Simulation summary

CrIr (Pmma) | HSE06 | lowest q = 0 optical phonon frequency ν_opt (minus sign if imaginary) -294.2 cm⁻¹
Mg2 O3 Zn1 (P4/nmm, #129) | PBEsol | lowest q = 0 optical phonon frequency ν_opt (minus sign if imaginary) 112.2 cm⁻¹ | mean κ_lat (T = 300 K) 13.75 W/mK | lattice thermal conductivity perpendicular to the c axis at 300 K 15.96 W/mK | lattice thermal conductivity parallel to c (300 K) 9.327 W/mK | average κL at 300 K (isotopically pure) 14.11 W/mK